{"compound": "a-InGaZnO4 cooled at a rate of 3 × 10¹² K/s", "system": "O atom (bonded to 1 Ga and 2 Zn; 2.00 Å from the defect) at interstitial H (charge +1; as a hydroxyl; nearest metals Zn at 2.4 Å, In at 2.6 Å, In at 2.7 Å, Zn at 2.9 Å and Zn at 3.0 Å)", "method": "LAK on r2SCAN geometries", "remark": "such values missed their lab check; a learned potential made the glass", "electric quadrupole coupling constant C_Q of the O-17 nucleus [MHz]": 4.10}